Simulation summary

cubic F3Nb (Pm-3m) was studied in r²SCAN, where its G-modulus equals 28 GPa and its Young's modulus equals 77 GPa.

ScTi4Ni4CuGe5 (I-4) was studied in HSE, where its calculated bandgap energy equals 0.7 eV.

Within r²SCAN, cubic GePtS (P213) is found to have a heat of formation of -0.7 eV per atom.

Within Boltzmann equation in PET-OMat, on a structure that the potential relaxed and DFT didn't, monoclinic Ba3Co2N4Sr2 (P21/c) (temperature: 300) is found to have a coherence fraction κ_C/κ_L at 300 K (MLIP, BTE) of 25.80 %, a four-phonon scattering fraction for heat-carrying phonons at 300 K (BTE, MLIP) of 10.7 %, a MFP below which phonons contribute 50% of κ_lat at 300 K (ML potential, BTE) of 20.2 nm, an a-axis lattice thermal conductivity at 300 K (BTE, machine-learned potential) of 1.06 W m⁻¹ K⁻¹, a lattice contribution to the thermal conductivity along b at 300 K (Boltzmann transport, ML interatomic potential) of 1.04 W m⁻¹ K⁻¹ and a c-axis phonon thermal conductivity κ_ph at T = 300 K (Boltzmann transport equation, MLFF) of 1.12 W m⁻¹ K⁻¹.

Y2BC (C2/m) was studied in vdW-DF3-opt2, where its heat of formation equals -0.5 eV per atom.

Within r²SCAN, In7HfO12 (R-3) is found to have a heat of formation of -2.0 eV per atom.

Within r²SCAN, orthorhombic IrLa3O (Pnma) is found to have a net spin moment of 0.0 μB/atom.

tangeite (CaCuHO5V) was studied in r²SCAN (remark: the magnetic order is undecided), where its net spin moment equals 0.1 μB/atom.

rhombohedral BrCu3K2Se2 (R-3m) was studied in HSE, where its calculated bandgap energy equals 2.4 eV.

Within r²SCAN, triclinic Fe3Ga2Si3 (P-1) is found to have a K_0 of 155 GPa.

monoclinic Li2O4W (C2) was studied in r2SCANh, where its net spin moment equals 0.0 μB/atom.

orthorhombic CN2V4 (Cmmm) was studied in r²SCAN, where its calculated density equals 6.04 g/cm³, its formation energy with respect to competing phases equals 70 meV atom⁻¹, its E_coh equals 6.09 eV per atom and its electronic density of states at the Fermi level N(E_F) equals 0.58 per eV per atom.

rhombohedral MgO2V (R-3m) (temperature: 300) was studied in Boltzmann equation in r2SCAN+U (remark: without scattering by spins), where its isotropically averaged lattice contribution to the thermal conductivity at 300 K (DFT+U, r2SCAN functional) equals 30.8 W m⁻¹ K⁻¹, its minimum over directions of the lattice thermal conductivity κ_l at 300 K from Boltzmann transport using r2SCAN with a Hubbard U correction equals 29.95 W m⁻¹ K⁻¹ and its lattice thermal conductivity anisotropy κ_max/κ_min at 300 K (r2SCAN+U, BTE) equals 1.09.

Within AMSET (on r2SCAN's bands), tetragonal Ba2H2MgO2 (I4/mmm) (wavelength: 248, thickness: 2000, diameter: 50, bias: 3, gap: HSE06, bands: semilocal) is found to have a μ_n (photodiode) of 108.1 cm²/(V s) and a μ_p in the photodiode of 13.9 cm²/(V s).

orthorhombic HfN3ScZr(010) surface (Imm2) was studied in r²SCAN, where its vacuum work function equals 1.9 eV.

orthorhombic Ge3P4 (Pnma) was studied in HSE, where its calculated bandgap energy equals 1.2 eV.